Simulation summary

Compound & Symmetry & System & experiment & Theory & Result \\
\hline
orthorhombic iridium nickel germanide (IrNiGe₂) & Pmc2₁ & neutral Ge vacancy (next to 2 Ge, 4 Ir and 2 Ni), 32 atoms per supercell, pure elements as reference & - & PBEsol & E_form 3.00 eV \\
monoclinic YGaSc₄Al₄N₁₀ & C2 & - & - & r²SCAN & mean Y–neighbor distance (6 nearest neighbors) 2.299 angstrom; mean Ga–neighbor distance (6 nearest neighbors) 2.175 angstrom \\
orthorhombic Sr₆SnGeO₂ & Imm2 & - & - & LDA (VWN) & theoretical energy gap 0.00 eV \\
monoclinic Ti₈C₃N₂ & C2/m & neutral C vacancy (site 1 of 2), supercell size: 26 atoms & - & HSE06 & D(E) averaged from about 0.4 eV below to about 0.4 eV above E_F 0.451 states/eV per atom \\
intermetallic Fe₄Pt₂Pd₂Ni & - & (100)-oriented film, ca. 11 Å thick, in the ordered crystal's own setting, outermost Pd sites occupied by Ag & - & rMS-RPBEl & maximum atom-resolved spin moment 3.082 Bohr magnetons \\
TaMo7N8 & Cm & C substituting for N (site 5 of 6), 1 in 16 & - & HSEsol & D(E) averaged from about 0.4 eV below to about 0.4 eV above E_F 0.288 states/eV per atom \\
monoclinic LiBaBO₃ & P2₁/c & Ga at the B position, 1 out of 8 & - & SCAN+rVV10 & theoretical widest band gap in the vicinity of the Fermi level 4.826 eV; theoretical E_LUMO − E_HOMO 4.826 eV \\
tetragonal YGeS & I4/mmm & - & - & r²SCAN & D(E) averaged from about 0.4 eV below to about 0.4 eV above E_F 0.336 states/eV per atom \\
cubic yttrium hexaboride (YB₆) & Pm3̄m & C at the B position, 1 out of 24 & - & HSE06 & D(E) averaged from about 0.4 eV below to about 0.4 eV above E_F 0.109 states/eV per atom \\
orthorhombic zinc tellurite (ZnTeO₃) & Pnma & - & ZnTeO3 (amorphous): formation enthalpy -689.6 kJ/mol & PBEsol & heat of formation -1.20 eV per atom \\
Co2PtNi3Al6 & P2/m & (100) surface, 6.1 Å film & - & PET-OMat-S (machine-learned potential) & surface energy σ 1.67 J/m2 \\
hexagonal intermetallic MgGa & P6̄m2 & (112̄0) facet, film thickness 7.9 Å & - & PBEsol & work function φ 3.27 eV \\